Relaxed structures from a DFT study of these cases:
- solid Cr(C14H17)2 (C14H17 has SMILES Cc1cc2c(C)c(C)c(C)c(C)c2[cH-]1); molecular crystal
- gaseous Cr(C14H17)2 (C14H17 has SMILES Cc1cc2c(C)c(C)c(C)c(C)c2[cH-]1)

They can include metastable forms, forms that only their symmetry keeps from distorting, and reference structures, such as a clean host or a free molecule. Many lattices were held, and may come from another functional.

The crystal (Cr(C14H17)2, net moment 4 μB), relaxed in rev-vdW-DF2 with the lattice free:
{"group": "C2/c", "cell": {"a": 11.06, "b": 13.453, "c": 14.106, "beta": 93.4}, "sites": [["C", "8f", 0.0241, 0.1059, 0.12], ["C", "8f", 0.0256, 0.2782, 0.1329], ["C", "8f", 0.0596, 0.4105, 0.6009], ["C", "8f", 0.0618, 0.2017, 0.628], ["C", "8f", 0.0993, 0.2465, 0.3761], ["C", "8f", 0.1, 0.1398, 0.385], ["C", "8f", 0.1026, 0.1917, 0.129], ["C", "8f", 0.1816, 0.36, 0.6111], ["C", "8f", 0.1824, 0.2533, 0.6238], ["C", "8f", 0.2004, 0.4106, 0.354], ["C", "8f", 0.201, 0.025, 0.8995], ["C", "8f", 0.2096, 0.3, 0.3685], ["C", "8f", 0.2112, 0.086, 0.3909], ["C", "8f", 0.238, 0.1916, 0.1295], ["Cr", "4e", 0, 0.1836, 0.25], ["H", "8f", 0.0004, 0.2432, 0.8286], ["H", "8f", 0.0017, 0.3711, 0.951], ["H", "8f", 0.014, 0.4111, 0.6686], ["H", "8f", 0.0161, 0.1942, 0.5565], ["H", "8f", 0.0538, 0.0291, 0.1141], ["H", "8f", 0.0574, 0.3544, 0.1423], ["H", "8f", 0.0657, 0.4878, 0.577], ["H", "8f", 0.0707, 0.1266, 0.6581], ["H", "8f", 0.1179, 0.4291, 0.3096], ["H", "8f", 0.1453, 0.0456, 0.9589], ["H", "8f", 0.1539, 0.0563, 0.8347], ["H", "8f", 0.194, 0.4499, 0.4223], ["H", "8f", 0.2117, 0.4367, 0.09], ["H", "8f", 0.2223, 0.0579, 0.681], ["H", "8f", 0.2232, 0.373, 0.8314], ["H", "8f", 0.224, 0.241, 0.8358], ["H", "8f", 0.2301, 0.3111, 0.9433]]}

A free molecule (28 C, 1 Cr and 34 H atoms, net moment 2 μB), relaxed in rev-vdW-DF2:
63
pbc="F F F"
H 3.717 0.129 -4.257
H 4.502 1.112 -3.003
H 3.763 1.89 -4.405
H 2.788 4.421 -1.817
H 3.214 3.873 -3.448
H 4.052 3.2 -2.047
H -2.586 -4.584 2.063
H -3.914 -3.424 1.865
H -3.283 -3.78 3.475
H -3.883 -0.109 3.941
H -3.742 -1.794 4.472
H -4.504 -1.421 2.923
H 2.719 -1.441 -3.723
H 1.031 -1.462 -4.283
H 1.431 -2.027 -2.654
H 1.264 4.169 -0.11
H -0.458 3.913 -0.448
H 0.548 4.805 -1.603
H -1.178 -4.626 0.735
H 0.458 -4.404 1.394
H 0.006 -3.631 -0.132
H -2.738 1.636 2.969
H -1.022 1.915 3.318
H -2.055 1.126 4.524
H -3.937 -0.265 -1.339
H -3.469 0.033 0.355
H -3.092 -1.527 -0.405
H 3.908 0.38 1.396
H 3.045 1.633 0.466
H 3.458 0.086 -0.304
H -0.935 -1.637 -2.165
H -1.854 2.207 -0.265
H 1.893 -2.136 0.306
H 0.864 1.691 2.185
C 2.329 1.18 -2.946
C 2.035 2.443 -2.314
C -1.993 -2.5 2.296
C -2.341 -1.24 2.906
C 1.445 0.109 -2.852
C 0.854 2.65 -1.61
C -0.799 -2.653 1.599
C -1.491 -0.14 2.846
C 3.637 1.062 -3.689
C 3.066 3.54 -2.406
C -2.985 -3.63 2.425
C -3.679 -1.128 3.594
C 1.683 -1.266 -3.413
C 0.536 3.948 -0.91
C -0.371 -3.897 0.87
C -1.844 1.198 3.445
C -3.149 -0.442 -0.586
C 3.122 0.548 0.638
C -0.855 -0.6 -1.844
C -1.341 1.439 -0.841
C 1.357 -1.375 0.871
C 0.81 0.65 1.87
C 0.21 0.316 -2.17
C -0.091 1.585 -1.55
C 0.103 -1.549 1.562
C -0.237 -0.292 2.187
C -1.831 0.098 -1.044
C 1.812 -0.023 1.08
Cr -0.005 0.021 0.011

A free molecule (28 C, 1 Cr and 34 H atoms, net moment 2 μB), relaxed in rev-vdW-DF2:
63
pbc="F F F"
H -3.023 -0.769 -2.618
H -2.465 -2.341 -2.012
H -2.146 -1.879 -3.686
H 0.985 -3.775 -2.272
H -0.406 -3.381 -3.29
H -0.639 -3.661 -1.562
H -1.054 -3.769 1.126
H -2.43 -3.107 0.221
H -2.562 -3.362 1.963
H -3.816 -1.298 -0.068
H -4.397 -0.024 1.023
H -4.123 -1.661 1.633
H -2.804 1.164 -1.578
H -2.346 1.418 -3.274
H -1.69 2.474 -2.01
H 3.461 -1.917 -2.189
H 2.518 -3.123 -1.285
H 3.2 -1.717 -0.449
H 1.046 -3.12 0.935
H 0.689 -3.262 2.668
H 1.967 -2.166 2.111
H -3.722 1.782 0.844
H -2.253 2.771 0.796
H -3.018 2.411 2.351
H 3.978 3.293 -0.001
H 2.584 4.375 -0.239
H 3.6 3.914 -1.624
H 2.605 2.994 3.895
H 2.463 3.878 2.358
H 3.625 2.537 2.511
H 0.287 3.301 -1.41
H 3.693 0.625 -0.739
H 2.617 -0.068 2.473
H -0.223 3.238 2.009
C -0.885 -0.866 -2.237
C 0.251 -1.736 -2.045
C -1.363 -1.636 1.414
C -2.299 -0.544 1.296
C -0.79 0.51 -2.057
C 1.483 -1.229 -1.645
C -0.031 -1.425 1.756
C -1.894 0.772 1.494
C -2.195 -1.487 -2.654
C 0.047 -3.209 -2.3
C -1.868 -3.036 1.167
C -3.728 -0.888 0.954
C -1.965 1.437 -2.24
C 2.717 -2.05 -1.384
C 0.966 -2.549 1.874
C -2.777 1.983 1.362
C 3.153 3.544 -0.684
C 2.618 2.88 2.796
C 0.89 2.397 -1.344
C 2.698 0.983 -1
C 1.695 0.48 2.29
C 0.19 2.232 2.057
C 0.475 1.057 -1.696
C 1.607 0.182 -1.485
C 0.394 -0.09 2.014
C -0.54 1.006 1.876
C 2.276 2.359 -0.939
C 1.566 1.917 2.345
Cr 1.106 1.231 0.405
